{"formula": "NpBaP2O8", "sg": "C2/c", "case": "V_O[0] (site 3 of 4), 48-atom cell, from the pure elements", "xc": "DFT (PBEsol)", "formation enthalpy [eV]": 4.58}
{"formula": "Nb3Zr3C2N4", "sg": "P4mm", "case": "V_Nb[0] (site 2 of 3), 48-atom cell, from the pure elements", "xc": "DFT (r2SCAN)", "remark": "doubtful", "formation enthalpy [eV]": 3.29}
{"formula": "Ni2ScP2", "sg": "P-3m1", "case": "P_i[0], 30-atom cell, from the pure elements", "xc": "DFT (r2SCAN)", "formation enthalpy [eV]": 1.65}
{"formula": "Cu6Au5Pt", "sg": "Immm", "case": "V_Cu[0] (next to 6 Au, 4 Cu and 2 Pt), 36-atom cell, from the pure elements", "xc": "PET-OMat-S (machine-learned potential)", "formation enthalpy [eV]": 0.72}
{"formula": "Rh2PdSe4", "sg": "I41/amd", "case": "V_Pd[0], 28-atom cell, from the pure elements", "xc": "SCAN", "remark": "doubtful: it includes the strain energy of another functional's geometry", "formation enthalpy [eV]": 0.86}
{"formula": "ordered GaSe0.75S0.25", "sg": "Pmn21", "case": "V_S[0], 32-atom cell, from the pure elements", "xc": "PBEsol+D3", "remark": "doubtful: it includes the strain energy of another functional's geometry", "formation enthalpy [eV]": 3.32}
{"formula": "Al2Mg6Sr", "sg": "P4/mmm", "case": "Sr_Mg[0] (site 1 of 3), 72-atom cell, from the pure elements", "xc": "hybrid DFT (HSE06)", "remark": "doubtful: it includes the strain energy of another functional's geometry", "formation enthalpy [eV]": 0.85}
{"formula": "RhV8", "sg": "I4/mmm", "case": "Vac_V[0] (next to 2 Rh and 6 V), 27-atom cell, Rh-rich", "xc": "DFT (r2SCAN)", "formation enthalpy [eV]": 2.85}
{"formula": "ZrTa3C4", "sg": "R-3m", "case": "neutral Zr vacancy, 32-atom cell, from the pure elements", "xc": "mBEEF", "remark": "doubtful: it includes the strain energy of another functional's geometry", "formation enthalpy [eV]": 5.85}
{"formula": "AgKRbP", "sg": "Amm2", "case": "V_Ag[0], 32-atom cell, from the pure elements", "xc": "DFT (r2SCAN)", "formation enthalpy [eV]": 1.59}
{"formula": "V3WMo4", "sg": "P4/mmm", "case": "neutral V vacancy (site 2 of 3), 32-atom cell, from the pure elements", "xc": "DFT (PBEsol)", "formation enthalpy [eV]": 4.05}
{"formula": "BiIn7Au4", "sg": "P-43m", "case": "V_In[0] (site 3 of 3), 24-atom cell, from the pure elements", "xc": "DFT (PBEsol)", "formation enthalpy [eV]": 1.16}
{"formula": "ordered Hf0.75Zr0.25Ru", "sg": "Pmmm", "case": "H_i[0], 32-atom cell, from the pure elements", "xc": "r2SCAN+SOC", "remark": "doubtful: it includes the strain energy of another functional's geometry", "formation enthalpy [eV]": 0.34}
{"formula": "PdPt3Te8", "sg": "C2/m", "case": "V_Te[0] (site 2 of 3), 36-atom cell, from the pure elements", "xc": "DFT (r2SCAN)", "formation enthalpy [eV]": 1.72}
{"formula": "VMo3S6Se2", "sg": "Pm", "case": "Se_S[0] (site 2 of 6), 24-atom cell, from the pure elements", "xc": "r2SCAN+D3(BJ)", "formation enthalpy [eV]": 0.51}
{"formula": "NpOS", "sg": "P4/nmm", "case": "V_O[0], 24-atom cell, from the pure elements", "xc": "MACE-MPA-0 (machine-learned potential)", "formation enthalpy [eV]": 4.28}
{"formula": "SrGeN2", "sg": "I-42d", "case": "neutral Ge-on-Sr antisite, 32-atom cell, from the pure elements", "xc": "DFT (LDA)", "remark": "doubtful: it includes the strain energy of another functional's geometry", "formation enthalpy [eV]": 4.25}
{"formula": "Hf3Zr2TaN6", "sg": "P3m1", "case": "neutral Hf-on-Zr antisite (site 2 of 2), 48-atom cell, from the pure elements", "xc": "SevenNet-l3i5 (machine-learned potential)", "formation enthalpy [eV]": -0.22}
{"formula": "Pt3In8Ga", "sg": "Pm-3m", "case": "neutral In-on-Pt antisite, 24-atom cell, from the pure elements", "xc": "DFT (r2SCAN)", "formation enthalpy [eV]": 2.20}
{"formula": "Mg14NiSn", "sg": "P-6m2", "case": "neutral Ni-on-Mg antisite (next to 10 Mg, 1 Ni and 1 Sn), 32-atom cell, from the pure elements", "xc": "DFT (PBEsol)", "formation enthalpy [eV]": 0.41}
{"formula": "ordered MoVS1.5Te2.5", "sg": "P3m1", "case": "Vac_S[0] (site 2 of 3), 36-atom cell, from the pure elements", "xc": "DFT (r2SCAN)", "remark": "doubtful: it includes the strain energy of another functional's geometry", "formation enthalpy [eV]": 1.04}
{"formula": "WNbS4", "sg": "P1", "case": "V_W[0], 36-atom cell, from the pure elements", "xc": "rev-vdW-DF2", "remark": "doubtful: it includes the strain energy of another functional's geometry", "formation enthalpy [eV]": 5.79}
{"formula": "CuPt4CoW2", "sg": "P4/mmm", "case": "Pt_W[0] (next to 4 Cu and 8 Pt), 32-atom cell, from the pure elements", "xc": "DFT (PBEsol)", "formation enthalpy [eV]": -2.02}
{"formula": "TaRb2SCl5", "sg": "I4mm", "case": "V_Cl[0] (5-fold site), 36-atom cell, from the pure elements", "xc": "DFT (PBEsol)", "formation enthalpy [eV]": 2.42}